First-principles data

Task: estimate the DFT (r2SCAN) result for Ga₄NP₂Sb (No. 6).
Answer: volume 19.7 Å³ per atom

Task: estimate the DFT-PBEsol result for Ba3SrNi4O8 (Imm2) (+1% uniaxial strain along [001], other dimensions held).
Answer: energy relative to the unstrained cell 0.579 meV/atom and uniaxial stress, positive in tension 1.682 GPa

Task: estimate the r2SCAN+D3(BJ) result for ordered W₀.₅Mo₀.₅AsBr (No. 156).
Answer: theoretical smallest direct gap 1.053 eV

Task: estimate the HISS result for ordered Hf₀.₂₅Zr₀.₇₅CoPtIn (No. 215) (tetrahedral magnetic structure) (remark: doubtful).
Answer: energy relative to the parallel start 6.554 meV per Co atom